When an O atom (bonded to 2 In and 2 Ga at 1.85 to 2.26 Å) in amorphous In-Ga oxide (In:Ga = 1:2) (defect-free, quenched sample 8) is calculated with r2SCAN meta-GGA (remark: such values missed their lab check; a learned potential made the glass), the ¹⁷O quadrupole coupling C_Q (eQV_zz/h) is 2.98 MHz and the asymmetry parameter of the nuclear quadrupole interaction is 0.25.
We ran HSE06-D3(BJ)//r²SCAN+rVV10 on the reaction O-H* + SiCl4 + pyridine → O-SiCl3* + pyridine·HCl (first ligand exchange) on OH-terminated α-cristobalite SiO<sub>2</sub>(101) with 4.9 OH nm⁻² as single silanols (computational cell spanning 1.63 nm^2) (remark: r2SCAN+rVV10 missed its lab check on barriers) and found that its activation energy from the adsorbed state is 0.68 eV, its ΔE‡ relative to separated reactants is -0.80 eV, its E<sub>a</sub>,rev (from adsorbed products) is 1.44 eV and its effective barrier with desorption included (largest climb from any state to a later one along the reaction path) is 1.31 eV.
We ran B3LYP-D4/C-PCM on the aqueous cleavage of the Mo-O bond of MoO2(OH)-OMoO2OH (a cluster model of MoO3) by water (2 further explicit waters, in pure water, hydrolysis) (remark: this method missed its lab check; the metal has fewer neighbors than in many solids, so may react far more easily than its film; the metal may hold too few waters; ωB97M-V's barriers on metals are below measured ones; forms with a further bridge, which can be much lower, were left out) and found that its Gibbs energy change at 25 °C on going from the structure at the foot of the ωB97M-V barrier to the one at its top is 39.3 kJ mol⁻¹.
When Ru substituting for Cu at the (211) twin boundary in θ-CuAl<sub>2</sub> (replacing Cu at the most open boundary site, coverage of one solute atom per 0.74 nm²) is calculated with r2SCAN meta-GGA (remark: not checked against measurements), the E<sub>seg</sub> relative to a substitutional site in bulk CuAl<sub>2</sub> (negative if bound) is -0.35 eV.
We ran PBEsol ΔSCF on r²SCAN geometries on a Hf atom (bonded to 6 O at 2.01 to 2.23 Å and 1 Pt at 3.43 Å; 2.2 Å from the defect's centre; 2.6 Å into the monoclinic HfO2(010) from the electrode's outer plane) at an O vacancy (4.1 Å into the monoclinic HfO2(010) from the electrode's outer plane) in a stack of monoclinic-phase HfO<sub>2</sub>(010) between two Pt(111) electrodes (remark: atoms' shifts narrowly missed their lab check; one small model of the interface; atoms move off their sites; the defect has rebonded away from its first site; the frozen core made Hf's shifts 21% too large in test molecules) and found that its Hf 4f CLS vs. the same atom with the defect absent is 0.31 eV, its initial-state contribution to the Hf 4f core-level shift relative to the same atom without the defect is 0.49 eV and its final-state contribution to the Hf 4f core-level shift relative to the same atom without the defect is -0.18 eV.
We ran transition-state theory on RPBE on the isolated Ir adatom on Ni(111) at an A step (square microfacet) (remark: the same calculation in r2SCAN+rVV10 missed its lab check on barriers; the prefactor is assumed, and may be tenfold off; only a scale, as the barrier is under 3 kT) and found that its step-down rate per path via exchange with a step-edge atom at 25 °C is 2.7e+11 s⁻¹, its step-down rate per path via exchange with a step-edge atom at 100 °C is 4e+11 s⁻¹, its step-down rate per path via exchange with a step-edge atom at 250 °C is 6.3e+11 s⁻¹ and its step-down rate per path via exchange with a step-edge atom at 400 °C is 8e+11 s⁻¹.
When a Zn atom (neighbours O at 1.92, 1.92 and 1.94 Å; nearest metal Zn at 2.86 Å; 2.52 Å from the defect) at an O vacancy (charge +2; the missing O was bonded to 1 In and 3 Zn; nearest metals Zn at 2.0 Å, Zn at 2.1 Å, Zn at 2.5 Å, In at 2.8 Å and In at 2.9 Å) in amorphous In-Zn oxide (In:Zn = 1:2) is calculated with r²SCAN ΔSCF (remark: not checked against measurements; a learned potential made the glass; includes a lasting rearrangement of the glass; without the cell's charged background, about 0.2 eV higher per unit of positive charge), the zinc 2p core-level binding energy minus its mean value in the film without defects is 0.82 eV.
When an O vacancy with added H and OH near the interface of SiO2 on the polar faces of 4H-SiC (d = 0.7 Å into a-SiO<sub>2</sub> from interface 2, 4H-SiC(000-1) C face / a-SiO<sub>2</sub>) is calculated with HSE06 hybrid DFT (remark: one site in one model; a lower structure may be missing; its depth differs with its charge; not checked against measurements), the binding energy (positive if bound) relative to a free H atom and a free OH radical (charge 0 before and after) is 8.04 eV, the binding energy (positive if bound) relative to a free H atom and a free OH radical (Fermi level at the VBM of 4H-SiC) is 8.04 eV, the binding energy (positive if bound) relative to a free H atom and a free OH radical (Fermi level at mid-gap of 4H-SiC) is 8.04 eV and the binding energy (positive if bound) relative to a free H atom and a free OH radical (Fermi level at the CBM of 4H-SiC) is 8.04 eV.